Calculated properties

Sc₅IrGa₂ (I4/mmm, #139), constrained to the Ti₅IrGa₂ lattice; DFT-r2SCAN; elastic stiffness c33: 189.1 GPa; elastic stiffness c44: 94.26 GPa; VRH Poisson's ratio: 0.401; speed of sound (longitudinal, polycrystalline): 5.726 km/s; S-wave velocity of the polycrystalline material: 2.326 km/s; Debye temperature from elastic constants: 314.7 K